At the HSE12 level, the Ru-Co compound RuCo5 in P-62m, No. 189 (remark: doubtful: the cell isn't fully relaxed) shows a mean atomic volume of 12.5 Å³ per atom. At the DFT (PBEsol) level, the zirconium indium nitride Zr6In2N in P4/mmm, No. 123 shows a density of electronic states g(E) within roughly 0.2 eV on either side of the Fermi level of 0.999 states/eV per atom.